gaseous Ag4(C10H17N2)4 in the saturated vapor over solid Ag4(C10H17N2)4 (C10H17N2 has SMILES CC1(C)CC2CC(C)(C)[N-]C2=N1), molecular crystal, space group Fddd, 2 formula units per primitive cell, an ordered model of a disordered crystal by PBE0-D4//rev-vdW-DF2 (remark: the same calculation in rev-vdW-DF2 missed its lab check on differences between like compounds; melting and decomposition are ignored; this method overstates metal-organics' vapor pressures, on average over tenfold) → mole fraction (at the temperature where the vapor pressure is 1 Torr) 1
gaseous GaC12H33OSi3 in the saturated vapor over solid Ga2(C4H11OSi)2(CH2SiMe3)4 (C4H11OSi has SMILES C[Si](C)(C)C[O-], CH2SiMe3 has SMILES C[Si](C)(C)[CH2-]), molecular crystal, space group P-1, 2 formula units per primitive cell by rev-vdW-DF2 (remark: this method missed its lab check on differences between like compounds; melting and decomposition are ignored; this method overstates metal-organics' vapor pressures, on average over tenfold; this functional's sublimation energies depend on the pseudopotentials) → mole fraction (at the temperature where the vapor pressure is 1 Torr) 0.038
gaseous GaC9H23N2 in the saturated vapor over solid Ga2(tBu)4(CH5N2)2 (CH5N2 has SMILES C[N-]N), molecular crystal, space group P21/c, 2 formula units per primitive cell, hypothetical packing copied from the Al analogue, an ordered model of a disordered crystal by r2SCAN+rVV10//rev-vdW-DF2 (remark: the same calculation in rev-vdW-DF2 missed its lab check on differences between like compounds; melting and decomposition are ignored) → mole fraction (at the temperature where the vapor pressure is 1 Torr) 0.0038